Computed values

When an O atom (neighbours Zn at 2.12 Å (which has 5 O), In at 2.13 Å (5 O), In at 2.14 Å (5 O), In at 2.21 Å (5 O); 2.67 Å from the defect) at interstitial H (charge -1; as H on metal; nearest metals In at 1.9 Å, In at 1.9 Å, In at 3.2 Å, In at 3.2 Å and In at 3.5 Å) in amorphous In-Zn-O with In:Zn = 5:1 is calculated with LAK on r2SCAN geometries (remark: such values missed their lab check; a learned potential made the glass; usually not the lowest form at this charge; includes a lasting rearrangement of the glass), the ¹⁷O quadrupole coupling constant (C_Q) is 2.69 MHz and the η (EFG) is 0.50.

We ran RPBE on Si transport along the coincidence interface of Cu(111) with Ru(0001) (coincidence lattice with 13:12 surface cells, θ = 16.1°, ε(Ru) = -2.7%, -2.7%) (remark: the same calculation in r2SCAN missed its lab check; an idealized interface) and found that its relative energy of substitutional Si, referenced to the most stable Si state there is 0.00 eV, its energy difference between the substitutional Si–vacancy pair on Cu sites and the most stable state of Si there is 0.67 eV and its energy difference between the Si interstitial or interstitialcy and the most stable state of Si there is 0.95 eV.

We ran r2SCAN+rVV10 on a 3-atom Mo cluster on bare monoclinic ZrO2(-111) (lowest form found, unreacted with the surface) (remark: this method missed its lab check; a much lower form may have been missed; rests on an intact structure that is metastable against reacting with the surface; the flat form isn't level) and found that its energy released per atom when isolated adatoms aggregate into the cluster (positive if exothermic) is 1.83 eV and its reaction energy for cluster(N) → cluster(N−1) + isolated adatom, all adsorbed is 2.69 eV.

We ran r2SCAN+rVV10 on r2SCAN geometries on interstitial Rh in amorphous Ge2As3Se5 (q = -1 e, Fermi level in mid-gap, arithmetic mean over the global-minimum sites of the cells) (remark: not checked against measurements; a learned potential made the glass; the guest binds to a flaw of the glass in some cells; the glass settled further in some cells) and found that its solution energy relative to bulk Rh is -0.21 eV and its solution energy relative to a free rhodium atom is -6.00 eV.

We ran harmonic transition-state theory on r2SCAN+rVV10//rev-vdW-DF2 on the reaction Ir(C2H4)2(acac)* → Ir(C2H4)(acac)* + C2H4* on Ir(211) precovered with 4.4 Al per nm² (1.82 nm² cell, acac: acetylacetonate) (remark: the same calculation in rev-vdW-DF2 missed its lab check on clean surfaces' barriers; DFT didn't follow the whole path; may be too fast, as any rise to the separated fragments isn't counted) and found that its log10 of the reactive sticking probability at 300 °C is 0.0.

When one impact of a neutral 50 eV Ar atom on bare monoclinic HfO2(-111) (incident at 30° from the normal, on a line that passes 0.55 Å from Hf 1.2 Å below the top and 1.68 Å from O 0.6 Å below the top, slab at 0 K) is calculated with RPBE on r2SCAN geometries (remark: not checked against measurements; one trajectory, not a mean), the reaction energy for initial slab + free projectile → relaxed slab + outgoing species at rest is 3.21 eV.

We ran HSE06 on r2SCAN geometries on an O atom (bonded to 2 In, 1 Ga and 1 Zn; to 2 Ga and 1 Zn without the defect; 2.53 Å from the defect) at interstitial H (charge -1; as H on metal; nearest metals Ga at 1.6 Å, Zn at 1.8 Å, Ga at 3.1 Å, In at 3.2 Å and Ga at 3.3 Å) in amorphous In-Ga-Zn oxide (In:Ga:Zn = 1:3:2) (remark: such values missed their lab check; a learned potential made the glass; usually not the lowest form at this charge) and found that its ¹⁷O quadrupole coupling constant (C_Q) is 2.64 MHz.

We ran optB88-vdW//rev-vdW-DF2 on SiH2I2 adsorbed on Si-terminated IrSi(011) (b < a < c) precovered with 5.1 F nm⁻² (A = 1.57 nm²) (remark: the same calculation in rev-vdW-DF2 missed its lab check on clean surfaces; it may split as it lands) and found that its Ead (negative = bound) is -1.01 eV.

When an N atom (bonded to O and Co, and to 3 Mo of the surface) of intact adsorbed Co(CO)3(NO) on bare Mo(110) (coverage 0.89 per nm²) is calculated with PBEsol ΔSCF on r2SCAN+rVV10 geometries (remark: not checked against measurements), the N 1s CLS with the bare substrate's work function added, vs. gaseous Co(CO)3(NO) (N site bonded to O and Co) is -4.63 eV.

We ran HSE on substitutional vanadium in cubic diamond (C) (charge 0, spin 1/2, about D2d symmetry, nucleus: C with 4 C at 1.53 to 1.55 Å, 4.37 Å from the atom with the most spin, mean of 8 alike) and found that its ¹³C Fermi contact term a is 0.72 MHz, its ¹³C anisotropic hyperfine parameter b (A∥ = a + 2b) is 0.23 MHz and its N↑ − N↓ in the atom's Voronoi cell is 0.000 electrons.

When Au_Be in wurtzite BeO is calculated with r²SCAN (remark: the spin is unsure), the local magnetic moment on the Au atom in charge state 0, within its PAW sphere is 0.50 Bohr magnetons.

When the reaction Ru(Me-amd)2(CO)2* + H* → Ru(Me-amd)(CO)2* + HMe-amd* on Al/Ru-terminated RuAl(110) (HMe-amd: N,N'-dimethylacetamidine, Me-amd: N,N'-dimethylacetamidinate) is calculated with r2SCAN+rVV10//rev-vdW-DF2 (remark: the same calculation in rev-vdW-DF2 missed its lab check; only an estimate, as no saddle converged; the slab's lower magnetic state isn't used), the activation energy relative to the separately adsorbed reactants is 1.28 eV.

We ran r²SCAN on one impact of a neutral 50 eV Ar atom on GaN(0001) covered with ¾ Cl per top-layer Ga (incident along the normal, on a line that passes 1.65 Å from Cl 1.8 Å above the top and 1.91 Å from Cl 1.8 Å above the top, slab at 0 K) (remark: not checked against measurements; a longer run might end differently; one trajectory, not a mean) and found that its reaction energy for initial slab + free projectile → relaxed slab + outgoing species at rest is 9.33 eV.

We ran HSE06-D3(BJ)//r2SCAN+rVV10 with a ωB97M-V cluster correction on the reaction Si-O-H* + SiH3(NiPr2) → Si-O-SiH3* + HNiPr2 (next cycle's ligand exchange; following O-H* + SiCl4 → O-SiCl3* + HCl and then O-SiCl3* + H2O → O-SiCl2(OH)* + HCl and then O-SiCl2(OH)* + H2O → O-SiCl(OH)2* + HCl and then O-SiCl(OH)2* + H2O → O-Si(OH)3* + HCl; the grafted Si is bonded to one O of the surface) on α-cristobalite SiO2(101) with a single-silanol density of 4.9 nm⁻² (simulation cell of area 1.63 nm²) (remark: r2SCAN+rVV10 missed its lab check on barriers; a higher saddle may lie on the way; a lower path may exist; the saddle covers only part of the step) and found that its transition-state energy above the adsorbed reactants is 0.43 eV, its ΔETS (vs. separated reactants) is -0.46 eV and its overall barrier Eb (biggest climb from any state to a downstream state, up to and including desorption) is 0.43 eV.

We ran HSE06 on r2SCAN geometries on an O atom (bonded to 4 In at 2.12 to 2.25 Å) in amorphous In-Ga-O with In:Ga = 2:1 (defect-free, melt-quenched sample 3) (remark: such values missed their lab check; a learned potential made the glass; the sign means little, as η is near 1) and found that its ¹⁷O quadrupole coupling constant (C_Q) is 2.82 MHz.

We ran PBEsol (partly with r2SCAN force constants) + T-matrix and Boltzmann transport on Pd_C in 4H-SiC (4H structure, h site of the C sublattice, 1 × 10^20 charge-neutral defects per cm³) (remark: the same calculation in r2SCAN missed its lab check; from a small supercell, whose images affect the defect strongly) and found that its average phonon-defect scattering rate at 2 THz is 3.4 ns⁻¹, its average phonon-defect scattering rate at 3 THz is 370 ns⁻¹, its average phonon-defect scattering rate at 4 THz is 270 ns⁻¹, its average phonon-defect scattering rate at 6 THz is 73 ns⁻¹, its average phonon-defect scattering rate at 8 THz is 130 ns⁻¹ and its average phonon-defect scattering rate at 12 THz is 140 ns⁻¹.

When the reaction 5 MoOCl4(g) + 8 SiH4(g) → Mo5Si3(s) + 5 SiCl4(g) + 11 H2(g) + 5 H2O(g) is calculated with ωB97M-V with measured sublimation enthalpies and rev-vdW-DF2's formation energy of the solid (remark: this method missed its lab check), the ΔH_rxn(298 K) is -25.96 eV.

When the CH3CO* → CH3C* + O* step on a η2-CuAl(001) slab with Al/Cu termination, Miller indices referred to axes b < c < a is calculated with rev-vdW-DF2 (remark: this method missed its lab check), the ETS − EIS, with the adsorbed reactant as initial state is 0.78 eV.

When H⁺ release from aqueous [Zn(CH2N5)(H2O)5]⁺ with elimination of H2O to form dissolved [Zn(CH2N5)(OH)(H2O)3] (ligand, in any protonation state: 5-aminotetrazolate) is calculated with ωB97M-V/SMD//B3LYP-D4 with 12 explicit outer waters plus a DLPNO-CCSD(T) correction found without them (remark: the same calculation in ωB97M-V/SMD missed its lab check; the method's mean absolute error on like measurements is 1.9 log units), the acid ionization constant (pK_a) at 25 °C is 5.6.

When tetragonal (P42/nmc) Hf0.25Zr0.75O2 with Ti on 3.12% of the cation sites (stress-free, one quasi-random Zr24Hf7TiO64 cell) is calculated with r²SCAN (remark: not checked against measurements), the ⟨ε∞⟩ is 5.03.

We ran PBEsol on r2SCAN geometries on Co migration by the vacancy mechanism in CuAl2 in I4/mcm (starting from Co on Al's site and a vacancy of Al, whose lowest pair has Co moved to Cu's site, rich limits set by the pure elements or spontaneous vacancies, ignoring other compounds) (remark: the same calculation in r2SCAN missed its lab check; diffusion in real samples may be far faster) and found that its activation energy of diffusion with equilibrium vacancies, Cu-rich is 1.96 eV and its activation energy of diffusion with equilibrium vacancies, Al-rich is 2.22 eV.

We ran r2SCAN on r2SCAN+rVV10 geometries on the reaction Si-O + HBr → Si-Br + H-O of one molecule with one Si-O bond in fluorinated silica glass (SiOF) at 7 at.% F (simulated as Si36F8O68) (one site picked for a low-lying product, d(Si–O) = 1.63 Å, ∠Si–O–Si = 128°, attacked Si bound to 4 O, leaving O to 2 Si) (remark: not checked against measurements; the glass is a bond-switching model) and found that its energy of the pre-reaction complex relative to the gas-phase molecule and the bare glass is 0.46 eV.

We ran r2SCAN+rVV10 on Fe5 cluster adsorbed on clean ZrN(100) (most stable three-dimensional or standing geometry) and found that its r_min(Fe-Fe) within the cluster is 2.35 Å, its shortest distance to a surface N atom is 1.93 Å, its Bader charge transfer from the cluster to the support (positive when the cluster loses electrons) is -0.35 e, its cluster net spin magnetic moment from Hirshfeld analysis is 14.8 Bohr magnetons and its cluster–substrate binding energy excluding the relaxation of the detached cluster (positive = bound) is 9.14 eV.

We ran r²SCAN on Pd_Mg in periclase (MgO) (M_tot = 2 μ_B at q = 0, M_tot = 1 μ_B at q = -1) (remark: from an extrapolated curve; such barriers missed their lab check, and real ones can be far lower) and found that its Eb,n (classical, CC diagram, q = 0 before capture) is 0.10 eV.

When HCHO* → HCO* + H* on Ru(0001) at a MeCp precoverage of 1.9 nm⁻² (A = 1.59 nm²) is calculated with harmonic transition-state theory on rev-vdW-DF2 (remark: this method missed its lab check on clean surfaces' barriers; any barrier to entering the layer is left out), the log₁₀ of the reaction probability per gas-surface collision at 300 °C, without blocking by the layer is 0.0.

When GaP (F-43m) with Tl on 3.12% of the Ga sites (7.7×10²⁰ cm⁻³) (periodic array of neutral dopants, at the undoped r2SCAN lattice, site symmetry -43m) is calculated with r²SCAN (remark: not checked against measurements), the mean NN distance dNN of Tl is 2.533 Å, the Tl displacement from the substitutional site is 0.00 Å and the avg. NN bond length of the replaced host atom (undoped) is 2.361 Å.

When gaseous MgH(OMe) (name: hydrido(methoxo)magnesium) is calculated with binary-encounter-Bethe (BEB) theory on G0W0 levels//ωB97X-D3(BJ) (remark: not checked against measurements), the kiz (Maxwellian, Te = 2 eV) is 3.1e-16 m³/s, the kiz (Maxwellian, Te = 3 eV) is 2.3e-15 m³/s, the kiz (Maxwellian, Te = 5 eV) is 1.4e-14 m³/s and the kiz (Maxwellian, Te = 10 eV) is 6.6e-14 m³/s.

When the recoil ejection of H from the surface of initially bare W(110), then modified (added H: 1.2 per nm²) (kick along the outward normal to the H atom, which has 3 H-W bonds to the surface and is outermost, 0.85 nm² cell at 0 K, one trajectory after a recoil of 3.276 eV) is calculated with r2SCAN molecular dynamics, the force pulling the H atom back toward the surface at 2.21 fs is 1.73 eV/Å, the force pulling the H atom back toward the surface at 4.79 fs is 2.01 eV/Å, the force pulling the H atom back toward the surface at 8.27 fs is 1.64 eV/Å, the force pulling the H atom back toward the surface at 12.52 fs is 0.59 eV/Å and the force pulling the H atom back toward the surface at 19.65 fs is 0.23 eV/Å.

When gaseous PtOF (name: fluorooxoplatinum) is calculated with binary-encounter-Bethe (BEB) theory on Hartree-Fock orbitals with an ωB97M-V threshold (remark: not checked against measurements; its ionization threshold is unsure; a ground state's spin is unsure), the electron-impact total ionization cross section (TICS) at 12 eV is 0.0451 Å² and the electron-impact total ionization cross section (TICS) at 15 eV is 0.564 Å².

We ran PBEsol ΔSCF on r2SCAN+rVV10 geometries on an F atom (in F5W; bonded to W) of the adsorbed product of the step O-H* + WF6 → O-WF5* + HF on hydroxylated wurtzite ZnO(10-10), with 3.0 terminal OH, 3.0 bridging OH and 3.0 H2O per nm² (coverage 0.75 per nm²) (remark: not checked against measurements; the product may have lower forms; less sure, as electrons probably drifted into a level that the hole pulls down) and found that its F 1s binding energy minus that of F bonded to W in gaseous WF6 is -3.63 eV.

We ran HSE06 ΔSCF on a Ga atom (bonded to 4 O at 1.80 to 2.01 Å and 1 F at 2.04 Å; bonded to the added F; 5.3 Å into the amorphous InGaZnO4 from the interface) at an O vacancy with added F (charge +1; 6.3 Å into the amorphous InGaZnO4 from the interface) in a stack of non-crystalline Al2O3 layer over a non-crystalline InGaZnO4 underlayer (remark: atoms' shifts narrowly missed their lab check; one small model of the interface) and found that its Ga 2p core-level shift (CLS) referenced to the same atom in the defect-free cell is 0.59 eV.

We ran rev-vdW-DF2//r2SCAN+rVV10 on the etch step HBr(g) → Br (on 1 Cu) + H (on 1 O), with the surface's Cu-Cu formed, and Cu-Cu parted (HBr splitting its H-Br bond, starting over Cu and O) on bare Cu2O(111) (1.24 nm² cell) (remark: not checked against measurements; the surface is metastable, as it has a lower form) and found that its energy change on forming the product from the separated reactants is -1.85 eV.